DFT results

Crystal  Space group  System  Theory  d$_{NN}$(Cu–Se) at q = +1 [Å]  off-center displacement of Cu (charge state +1) [Å]
ordered Mg$_{0.5}$Zn$_{0.5}$Se  P$\bar{4}$m2  copper atom occupying a zinc lattice site, ordered alloy  r²SCAN+rVV10  2.41  0.02